{"compound": "a 3-atom Mg cluster on β-Si3N4(10-10) with 4.5 NH2 and 4.5 NH per nm²", "system": "unreacted with the surface", "method": "r2SCAN+rVV10", "remark": "this method missed its lab check; the flat form isn't level", "total energy difference, heaped or upright configuration minus flat-lying configuration [eV]": 0.20}
{"compound": "adsorbed manganese cluster of 4 atoms on clean ZrN(100)", "system": "unreacted with the surface", "method": "r2SCAN+rVV10", "remark": "this method missed its lab check", "total energy difference, heaped or upright configuration minus flat-lying configuration [eV]": 0.54}